Compound & Space group & Functional & Remark & Result \\
\hline
C$_{13}$H$_{18}$BrClO$_{3}$ & P2$_{1}$ & r2SCAN+rVV10 & - & calculated lowest direct bandgap 4.32 eV \\
BaTm2NiO5 & Pnma & hybrid DFT (HSE06) & 4f levels left out & calculated lowest direct bandgap 3.40 eV \\
Tl$_{2}$Cr$_{2}$GeSe$_{6}$ & C2/m & r2SCAN+rVV10 & - & calculated lowest direct bandgap 0.36 eV; calculated band gap with SOC 0.22 eV \\
Ta2Rh2GaSb & I-42d & hybrid DFT (HSE06) & - & calculated lowest direct bandgap 1.34 eV; calculated band gap with SOC 1.26 eV; calculated minimum direct band gap with spin-orbit coupling 1.26 eV \\
C$_{16}$H$_{12}$N$_{2}$O$_{5}$Pb & C2/c & hybrid DFT (HSE06) & - & calculated lowest direct bandgap 3.28 eV; calculated band gap with SOC 3.17 eV; calculated minimum direct band gap with spin-orbit coupling 3.25 eV \\
Rb2NiBr2Cl2 & Cmmm & r2SCAN+U+rVV10 & - & calculated lowest direct bandgap 2.01 eV \\
K2PtS2 & Immm & hybrid DFT (HSE06) & - & calculated lowest direct bandgap 3.05 eV; calculated band gap with SOC 2.39 eV; calculated minimum direct band gap with spin-orbit coupling 2.97 eV \\
NiTiO3 & R3c & hybrid DFT (HSE06) & - & calculated lowest direct bandgap 4.09 eV \\
Rb$_{2}$Tl$_{3}$OsO$_{6}$ & C2/m & hybrid DFT (HSE06) & - & calculated lowest direct bandgap 0.34 eV \\
NaMnSb & P4/nmm & hybrid DFT (HSE06) & - & calculated lowest direct bandgap 1.72 eV; calculated band gap with SOC 1.22 eV \\
AlLa$_3$MnS$_7$ & #173 & hybrid DFT (HSE06) & - & calculated lowest direct bandgap 3.11 eV \\
CsSn$_{3}$Br$_{7}$ & C2/m & hybrid DFT (HSE06) & - & calculated lowest direct bandgap 2.67 eV; calculated band gap with SOC 2.46 eV; calculated minimum direct band gap with spin-orbit coupling 2.60 eV \\